Calculated properties

crystal & symmetry & functional & remark & ΔE$_{mix}$ vs. C2/m Ba$_{5}$SrO$_{6}$ and C2/m Ba$_{5}$SrS$_{6}$ [meV atom⁻¹] \\
\hline
Ba5SrS4O2 & C2/m & SCAN+rVV10 & doubtful: it includes the strain energy of another functional's geometry & 99.62 \\